Simulation summary

TS2 (AlCl2(H2O)-PH2 + H3PO4, Al–P cleavage, AlP cluster model, aq.), 3 further explicit waters, etchant at 1 mol/L, a path on which the metal first binds the new group; at this point: Al-O forms
functional: ωB97M-V/SMD//B3LYP-D4
remark: the vibrations don't confirm a saddle
WBI(Al–P_leaving): 0.49
intrinsic atomic orbital partial charge on the central aluminum atom: 1.09 e
partial charge on the leaving phosphorus from intrinsic atomic orbital analysis: 0.23 e
Wiberg index of the developing Al···O bond: 0.05